DFT results

* sapphire (alumina), substitutional Be on the Al site, charge 0, spin 1/2, about C1 symmetry, nucleus: Al with 6 O at 1.85 to 1.96 Å, 1.9 Å from the atom with the most spin: HSE06 (remark: the isotropic part lacks core polarization) ²⁷Al Fermi contact coupling A_iso -18.4 MHz, ²⁷Al anisotropic hyperfine constant b (A∥ = a + 2b) 1.06 MHz
* polar orthorhombic (Pca21) Hf0.5Zr0.5O2 with Ba on 3.12% of the cation sites and compensating vacancies on 1.56% of the O sites, (001) film at 0% biaxial strain, one quasi-random Zr16Hf15BaO63 cell, uniform polarization reversal with the polar and spacer layers swapping roles: PBEsol (remark: not checked against measurements) E_reversed − E_initial (dopants fixed in place) 26.1 meV per formula unit, spontaneous polarisation along c, taken as half the switched charge 49.5 μC/cm2
* β-silicon carbide, substitutional Br on the C site, defects of charge +1 at 1×10²⁰ cm⁻³, 300 K, single-mode relaxation time approximation, no scattering by free electrons or holes: PBEsol (partly with r2SCAN force constants) + T-matrix and Boltzmann transport (remark: the same calculation in r2SCAN missed its lab check on dopants that give free carriers; the defect's scattering is probably a little low; may not be converged in the phonon mesh; from a small supercell, whose images affect the defect strongly) vibrational frequency below which modes carry 50% of the phonon heat flux 2.1 THz, phonon mean free path ℓ at which the normalised accumulated κ is 50% 1500 nm
* isolated Cr atom on suspended defect-free graphene, strained 4% biaxially in tension: RPBE on r2SCAN+rVV10 geometries (remark: not checked against measurements; assumes that the spin changes freely) energy barrier for passing through the monolayer from its lowest-energy site 6.41 eV
* cubic Sc2O3 in Ia-3, N on O's site next to a vacancy of Sc, charge +2, on the Sc site with 6 O at 2.08 to 2.16 Å, atom: O with 1 N at 1.27 Å and 3 Sc at 2.33 to 2.53 Å, 1.3 Å from the defect: r2SCAN ΔSCF (remark: such values missed their lab check) initial-state contribution to the O 1s core-level shift relative to the perfect crystal 4.18 eV
* Si₃Ge:Ga (P-4m2, [Ga] = 2.5×10²⁰ cm⁻³, 0.694% of Si sites), ordered alloy, periodic neutral dopants, site beside 2 Si and 2 Ge, undoped r2SCAN lattice, site symmetry mm2, no SOC: TASK on r2SCAN geometries (remark: the same calculation in HSE06 missed its lab check; another form is close in energy, and other methods may prefer it) theoretical dopant-induced band-gap change ΔE_g between host-derived band edges -0.044 eV
* tetragonal tungsten disilicide (WSi₂) in I4/mmm, C11b-type, [111] tensile loading, transverse and shear stresses relaxed: r2SCAN tensile modulus at low strain 532 GPa
* amorphous oxide with a metal composition of In:Ga:Zn = 5:1:3, In atom (neighbours O at 2.13, 2.18, 2.19, 2.20 and 2.60 Å; nearest metal Zn at 3.06 Å; 2.04 Å from the defect) with the most spin in its sphere at an O vacancy with one H 2.4 Å away (charge 0; as H on metal; the missing O was bonded to 2 In, 1 Ga and 1 Zn; the metals nearest to the vacant site are In at 2.0 Å, In at 2.0 Å, In at 2.6 Å, In at 3.3 Å and Ga at 3.5 Å): HSE06 on r2SCAN geometries (remark: a learned potential made the glass; the structure isn't a minimum in HSE06; it may ionize in a larger cell; this form is never the stable one in HSE06) s-orbital spin population in the atom's PAW sphere 0.110 electrons, p-orbital spin population in the atom's PAW sphere 0.045 electrons, d-orbital spin population in the atom's PAW sphere 0.008 electrons
* GaN(101̄0):NH₂,H (one NH₂ per top Ga, one H per top N) with 6.1 NH₂ nm⁻² → Br, removal of one surface atom as GaBr3(g), lateral cell area of 0.99 nm²: RPBE//r2SCAN+rVV10 (remark: not checked against measurements; an upper bound) ΔE_removal at the most favorable site found, with any ligands drawn from the surface 2.37 eV
* RuHCl₃(ads) on RuAl(110) with Al/Ru termination: rev-vdW-DF2 nearest-neighbour Ru_ads–Al_surf distance 2.31 Å, shortest bond between an Ru atom of the adsorbate and an Ru atom of the surface 2.75 Å, nearest-neighbour Cl_ads–Ru_surf distance 2.37 Å, nearest-neighbour H_ads–Ru_surf distance 1.84 Å, longest Ru-Cl bond length in the adsorbate 2.49 Å, length of the Ru–H bond in the adsorbed state 1.71 Å
* antipolar orthorhombic (Pbca) ZrO2 with Y on 12.5% of the cation sites and W on 6.25% of the cation sites, stress-free, one quasi-random Zr26Y4W2O64 cell: HSE06 on r2SCAN+rVV10 geometries (remark: not checked against measurements) theoretical band gap (counting any defect levels) 3.9 eV
* trigonal tantalum hemicarbide (Ta₂C) in P3̄m1, substitutional Sn on the C site, rich limits from the elemental reference phases or the onset of spontaneous vacancy formation, neglecting secondary compound phases: optB86b-vdW on r2SCAN geometries (remark: not checked against measurements) dissolution energy of Sn from bulk Sn (Ta-rich) 7.14 eV, dissolution energy of Sn from bulk Sn (C-rich) 9.13 eV
* amorphous oxide with a metal composition of In:Ga:Zn = 3:1:1, O atom (bonded to 1 In and 2 Ga; 3.97 Å from the defect) at an O vacancy holding two H (charge 0; as two H on metals; the missing O was bonded to 4 In; nearest metals In at 2.1 Å, In at 2.2 Å, In at 2.4 Å, In at 2.6 Å and In at 3.8 Å): LAK on r2SCAN geometries (remark: such values missed their lab check; a learned potential made the glass; the structure isn't a minimum in HSE06) ¹⁷O C_Q 4.32 MHz
* diamond cubic Si in Fd-3m, Ga on Si's site next to Te on Si's site, in its lowest form at each charge: HSE06 algebraically smallest eigenvalue of P_ij, the elastic dipole tensor, in the +1 charge state with E_F at the valence-band edge (positive if the crystal expands) 9.4 eV, intermediate principal component of the defect elastic dipole in charge state +1, Fermi energy at the valence-band maximum, positive for a defect that expands the host 10.0 eV, highest elastic dipole principal value for the defect with charge +1, Fermi level at the top of the valence band (expansion positive) 10.0 eV
* amorphous InGaZnO4 with 6.9 OH per nm², band of the Si-O stretch of O bonded to Ga and Si (one mode per cell) at the reacting site after the step O-SiH2(NHtBu)* + H2O → O-SiH2(OH)* + tBuNH2 (earlier: SiH2(NHtBu)2 binds at O-H and loses NHtBu as tBuNH2), 1.2 nm² cell: r2SCAN+rVV10 (remark: not checked against measurements; one small patch, and a learned potential made the glass; the product may have lower forms) per-cell infrared absorption intensity for light polarized normal to the surface 0.6 km/mol
* surface step CHCHCH* + O* → CHCHC* + OH* on the (100) face of rhodium: r2SCAN+rVV10//rev-vdW-DF2 (remark: not checked against measurements) reaction energy relative to isolated adsorbed species, without coadsorbate interactions 0.20 eV
* gas-phase dissociative ionization e⁻ + Zr(vinyl)(NMe2)3 → Zr(NMe2)3 + C2H3⁺ + 2 e⁻: r2SCAN-D4//ωB97X-D3(BJ) (remark: not checked against measurements) reaction threshold energy from thermochemistry at 0 K 12.06 eV
* reaction NiCp2* → Ni(cyclo[CCHCHCHCH])(Cp)* + H* on Ni/Si-terminated NiSi(111) precovered with 7.8 Ni per nm², simulation cell of 1.54 nm² in the surface plane: harmonic transition-state theory on optB88-vdW//rev-vdW-DF2 (remark: the same calculation in rev-vdW-DF2 missed its lab check on clean surfaces' barriers; the barrier may be far too high, as the path may not begin at the reactant's lowest pose; may be too fast, as any rise to the separated fragments isn't counted) log10 of the reactive sticking coefficient at 300 °C 0.0
* hexagonal La2O3 in P-3m1, Hf on La's site next to interstitial O, charge +2, spin 1/2, about C1 symmetry, nucleus: La with 8 O at 2.34 to 3.03 Å, 2.77 Å from the atom with the most spin: HSE06 (remark: the isotropic part lacks core polarization) lanthanum-139 principal hyperfine constant closest to zero -14.3 MHz, middle eigenvalue of the ¹³⁹La hyperfine interaction tensor (ordered by absolute value) -15.6 MHz, lanthanum-139 principal hyperfine constant A_zz (largest in magnitude) -18.2 MHz
* gas-phase reaction In(NMe2)3 → InH(NMe2)2 + MeN=CH2: PBE0-D3(BJ) (remark: not checked against measurements) single-step entropy of activation, ΔS‡, at 298 K and 1 bar -1 J/(mol K)
* amorphous oxide with a metal composition of In:Ga:Zn = 1:4:1, O atom (bonded to 1 In, 2 Ga and 1 Zn; 3.55 Å from the defect) at interstitial H (charge -1; as H on metal; nearest metals Zn at 1.7 Å, Zn at 1.7 Å, Ga at 2.6 Å, Ga at 3.1 Å and In at 3.3 Å): r2SCAN (remark: such values missed their lab check; a learned potential made the glass; usually not the lowest form at this charge) ¹⁷O C_Q -3.23 MHz, η_Q 0.53
* low-cristobalite SiO₂(101) (single-silanol coverage: 4.9 nm⁻²), band of the bend of OH bonded to Si (mixed with the Si-O stretch of OH bonded to Si; motion of the slab's own bonds; the 3rd highest in wavenumber of 3 such; one mode per cell) at the reacting site after the step Hf-O-H* + ZnEt2 → Hf-O-ZnEt* + C2H6 (earlier: HfCl4 binds at O-H and loses Cl as HCl, then H2O replaces the grafted group's Cl with OH, releasing HCl (three times)), lateral cell size 1.6 nm²: rev-vdW-DF2 (remark: such values missed their lab check in r2SCAN+rVV10; the product may have lower forms) harmonic normal-mode frequency 871 cm^-1
* fluorinated monoclinic HfO2(-111), with 18.3 F per nm², one impact of a neutral 50 eV Ar atom, incident along the normal, aimed at a point 0.1 Å from the middle of the widest gap between the top atoms, on a line that passes 1.73 Å from F 1.0 Å above the top and 1.85 Å from F 0.3 Å above the top, slab at 0 K: r2SCAN molecular dynamics (remark: the total energy wasn't well conserved; one trajectory, not a mean) final kinetic energy of the remaining atoms after 534 fs 7.35 eV, potential-energy increase ΔE_p in the final frame, at 534 fs 10.53 eV, energy lost to the surrounding solid (modeled as damping) by the end of the simulation at 534 fs 19.00 eV
* bare tetragonal SrTiO3(001), TiO2-ended, ordered monolayer of C6H6O (R-OH → RO* + H*, R = phenyl, H* on a surface anion), molecules packed at 3.3 per nm², 1 to a cell: rev-vdW-DF2 mean number of surface anchoring bonds 2 per molecule, O–Ti adsorption bond length (O of the molecule, Ti of the surface) 1.88 Å, C–Ti adsorption bond length (C of the molecule, Ti of the surface) 2.77 Å